Computed values

[PET-MAD-S 1.6 (machine-learned potential)] NbTi2RuN4 [#156]: shear modulus (Hill average) = 147.9 GPa, Young's modulus (Hill average) = 373.2 GPa, elastic constant C11 = 395.8 GPa, elastic constant C12 = 171.2 GPa, elastic constant C13 = 158.0 GPa, elastic constant C33 = 616.9 GPa